| Compound | System | Theory | Remark | Local s spin magnetization inside the PAW sphere [electrons] | p-projected spin density integrated over the atomic PAW sphere [electrons] | nd↑ − nd↓ in the atom's PAW sphere [electrons] |
|---|---|---|---|---|---|---|
| low-density amorphous InGaZnO4 (5.53 g/cm³) | Zn atom (neighbours O at 1.94, 1.99, 2.02 and 2.07 Å; H at 1.67 Å; nearest metal Ga at 2.91 Å; 1.67 Å from the defect) at interstitial H (charge 0; as H on metal; nearest metals Zn at 1.7 Å, Zn at 1.7 Å, Ga at 3.0 Å, Zn at 3.3 Å and In at 3.4 Å) | HSE06 on r²SCAN geometries | a learned potential made the glass; the structure isn't a minimum in HSE06; this form is never the stable one in HSE06 | -0.001 | 0.015 | 0.069 |